- strontium scandium vanadium oxide (Sr2ScVO6) [I4/m, tetragonal]: DFT-PBEsol computed widest gap near the Fermi level 1.408 eV, computed gap between filled and empty levels 1.408 eV
- eitelite Na2MgC2O6, Pb(Na) defect, 1 of 8 replaced: DFT-PBE computed widest gap near the Fermi level 2.576 eV, computed gap between filled and empty levels 0.559 eV
- magnesium lead oxide (MgPbO3) [R3c, rhombohedral], Cu(Mg) defect, 1 of 8 replaced: DFT-PBEsol computed widest gap near the Fermi level 0.595 eV, computed gap between filled and empty levels 0.000 eV
- Al3As2Sb [Imm2, orthorhombic], Sn(Sb) defect, 1 of 5 replaced: AM05 computed widest gap near the Fermi level 0.495 eV, computed gap between filled and empty levels 0.000 eV
- In3Al4P5As2 [P1, triclinic], Sb(As) defect (next to 1 Al and 3 In), 1 of 4 replaced: HSE06@PBE computed widest gap near the Fermi level 1.483 eV, computed gap between filled and empty levels 1.483 eV
- SnGe2Si3N8 [Pm, monoclinic]: HSE03 computed widest gap near the Fermi level 3.533 eV, computed gap between filled and empty levels 3.533 eV
- Mo3S4SeTe [Cm, monoclinic], Te(i)^{×} defect, 27-atom simulation cell: r²SCAN+D3(BJ) computed widest gap near the Fermi level 0.654 eV, computed gap between filled and empty levels 0.654 eV
- hafnium zirconium titanium sulfide (HfZrTi2S8) [P3m1, trigonal], H(i)^{×} defect, 36-atom simulation cell: DFT-HSE06 computed widest gap near the Fermi level 0.506 eV, computed gap between filled and empty levels 0.000 eV
- indium gallium aluminum oxide (InGa2AlO6) [R3, rhombohedral], Ga(Al)^{×} defect, 40-atom simulation cell: HSE06@PBE computed widest gap near the Fermi level 4.241 eV, computed gap between filled and empty levels 4.241 eV
- Zr3Ge3N8 [R-3m, rhombohedral], Va(Zr)^{×} defect (4-fold site), 28-atom simulation cell: HSE06@PBE computed widest gap near the Fermi level 1.264 eV, computed gap between filled and empty levels 1.061 eV
- CsKAg4Cl4IBr [Pm, monoclinic]: DFT-PBEsol computed widest gap near the Fermi level 2.092 eV, computed gap between filled and empty levels 2.092 eV
- scandium(III) chloride (ScCl3) [R-3, rhombohedral], Va(Sc)^{×} defect, 32-atom supercell at +1.5% (0001) epitaxial strain: DFT-HSE06 computed widest gap near the Fermi level 2.672 eV, computed gap between filled and empty levels 2.487 eV, net spin moment of the cell 3 μB, largest spin moment on one atom 0.401 μB